Computed values

With r²SCAN+rVV10 with HSE06 band edges, we obtain for the point defect H_i in PbSe2 [Pa-3] an acceptor level (0/1−) above E_v of 0.01 eV and an acceptor level (0/1−) below E_c of 0.91 eV. With r²SCAN with HSE06 band edges, we obtain for the point defect V_Sr in Sr3O(CO4) [I4/mcm] (Wyck. 8h, x/a = 0.18, y/b = 0.68, z/c = 0) (remark: further charges may be stable) a number of unpaired electrons in the +2 charge state of 0.00, a number of unpaired electrons in the +1 charge state of 1, a number of unpaired electrons in the -1 charge state of 1 and a number of unpaired electrons in the -2 charge state of 0.00. With r²SCAN, we obtain for orthorhombic Ca2Si (0 0 1) (terminated by Ca over Si) a specific surface energy of 0.74 J/m^2. Calculations on Al2Ti5N3 [R-3m] with r²SCAN yield a shortest Ti–N bond length of 2.07 Å and a shortest Al–Ti bond length of 2.81 Å. With r²SCAN, we obtain for the neutral point defect V_Rh in primitive tetragonal YRh4B4 (rhodium chemical potential at its upper limit) an unrelaxed E_form of 2.68 eV and a Δμ_tot of 0.0 μ_B. With HSE06, we obtain for the point defect P_Si in stannite Cu2ZnSiTe4 a donor level (1+/0) above E_v of 0.46 eV, a donor level (1+/0) below E_c of 0.68 eV, an acceptor level (0/1−) above E_v of 0.86 eV and an acceptor level (0/1−) below E_c of 0.28 eV. Calculations on SrAu2O4 (1 2 1) [I41/a] (terminated by half a layer of Au over O) with r²SCAN yield a shift of the outer Au atoms toward the vacuum, relative to the slab midplane of -0.71 Å. Calculations on a (0 1 0)-oriented surface of Au2(SeO3)2(SeO4) [Cmc21] (terminated by Au2Se2O4 over Se, from the bulk band edges) with HSE06 yield an ionisation energy of 8.53 eV. Calculations on the point defect F_S in Cu2HgSnS4 [I-42m] (at the chemical potential limit most favorable to the defect) with r²SCAN with HSE06 band edges (remark: further charges may be stable) yield a formation energy for E_F in the middle of the band gap of 0.99 eV. Calculations on α-UO2(OH)2 (0 1 0) (terminated by OH over O) with r²SCAN+rVV10 yield a calculated E_g(surface) of 2.17 eV. With r²SCAN, we obtain for Si and Ti on each other's sites in Ti5Si3 [P63/mcm] (charge: 0) an energy required to interchange two atoms on nearby lattice sites of 4.47 eV. With r²SCAN+U, we obtain for Li2CoSiO4 (2 1 0) [Pna21] (terminated by 2 Li over 2 O, from the bulk band edges) an electron affinity (EA) of 1.33 eV.